Calculated properties

Task: estimate the r2SCAN+rVV10, against HSE06's band edges result for interstitial Cl in ordered CdTe0.875Se0.125 (space group F-43m).
Answer: donor transition level below the conduction band minimum 0.86 eV, acceptor ionisation energy (EA − EV) 0.54 eV and distance of the deepest charge transition level from the closer band edge 0.54 eV

Task: estimate the r2SCAN, against HSE06's band edges result for Mn on the Mg site in ordered Mg0.75Cd0.25S (space group P-43m).
Answer: donor transition level below the conduction band minimum 3.15 eV and distance of the deepest charge transition level from the closer band edge 0.62 eV

Task: estimate the r2SCAN, against HSE06's band edges result for N on the F site in PdF2-type MgF2.
Answer: donor transition level below the conduction band minimum 5.27 eV, acceptor ionisation energy (EA − EV) 4.80 eV, distance of the deepest charge transition level from the closer band edge 4.59 eV, defect emission peak energy 2.81 eV and classical carrier capture barrier ΔEb 0.99 eV

Task: estimate the a hydrogen-like model (on r2SCAN's band mass) result for interstitial Ag in Bi2O2S (space group Pnnm) (remark: a hydrogen-like estimate).
Answer: donor transition level below the conduction band minimum 0.00 eV

Task: estimate the a hydrogen-like model (on r2SCAN's band mass) result for interstitial Li in Ag3Ge5P6 (space group I-43m) (remark: a hydrogen-like estimate).
Answer: donor transition level below the conduction band minimum 0.01 eV and distance of the deepest charge transition level from the closer band edge 0.01 eV

Task: estimate the r2SCAN, against HSE06's band edges result for Rh on the Ti site in Ruddlesden–Popper Sr3Ti2O7.
Answer: donor transition level below the conduction band minimum 2.09 eV, acceptor ionisation energy (EA − EV) 1.66 eV and distance of the deepest charge transition level from the closer band edge 1.66 eV

Q: What does r2SCAN, against HSE06's band edges give for Si on S's site in CuSCN (space group P63mc)?
A: The donor transition level below the conduction band minimum is 2.62 eV, the acceptor ionisation energy (EA − EV) is 1.61 eV and the distance of the deepest charge transition level from the closer band edge is 1.59 eV.

Q: What does r2SCAN, against HSE06's band edges give for interstitial P in AgInS2 (space group Pna2_1)?
A: The donor transition level below the conduction band minimum is 0.92 eV, the acceptor ionisation energy (EA − EV) is 1.43 eV and the distance of the deepest charge transition level from the closer band edge is 0.69 eV.

Q: What does r2SCAN+rVV10, against HSE06's band edges give for Bi on the Te site in Ag2CdSiTeSe3 (space group Cm)?
A: The donor transition level below the conduction band minimum is 0.94 eV, the acceptor ionisation energy (EA − EV) is 0.99 eV and the distance of the deepest charge transition level from the closer band edge is 0.27 eV.

Q: What does r2SCAN, against HSE06's band edges give for interstitial Cu in γ-Y2Si2O7 (space group P2_1/c)?
A: The donor transition level below the conduction band minimum is 1.60 eV, the acceptor ionisation energy (EA − EV) is 5.13 eV and the distance of the deepest charge transition level from the closer band edge is 1.66 eV.

Q: What does a hydrogen-like model (on r2SCAN+rVV10's band mass) give for In on Hg's site in Hg2Cd3SeS4 (space group I-4m2) (remark: a hydrogen-like estimate)?
A: The donor transition level below the conduction band minimum is 0.01 eV and the distance of the deepest charge transition level from the closer band edge is 0.01 eV.

Q: What does r2SCAN+rVV10, against HSE06's band edges give for B on Sn's site in MgSnAsP (space group I212121)?
A: The donor transition level below the conduction band minimum is 1.41 eV, the acceptor ionisation energy (EA − EV) is 0.30 eV and the distance of the deepest charge transition level from the closer band edge is 0.30 eV.

Q: What does r2SCAN, against HSE06's band edges give for interstitial Cu in wolframite InTaO4 (space group P2/c)?
A: The donor transition level below the conduction band minimum is 0.64 eV and the distance of the deepest charge transition level from the closer band edge is 2.64 eV.

Q: What does r2SCAN+rVV10, against HSE06's band edges give for interstitial Be in ordered Mg0.5Hg0.5Te (space group R3m)?
A: The donor transition level below the conduction band minimum is 0.25 eV and the distance of the deepest charge transition level from the closer band edge is 0.25 eV.

Q: What does r2SCAN, against HSE06's band edges give for interstitial Li in pyrochlore Sc2Si2O7 (space group Fd-3m)?
A: The donor transition level below the conduction band minimum is 0.90 eV and the distance of the deepest charge transition level from the closer band edge is 0.90 eV.

Task: estimate the a hydrogen-like model (on r2SCAN's band mass) result for interstitial Ag in ZnSe (remark: a hydrogen-like estimate).
Answer: donor transition level below the conduction band minimum 0.02 eV and distance of the deepest charge transition level from the closer band edge 0.02 eV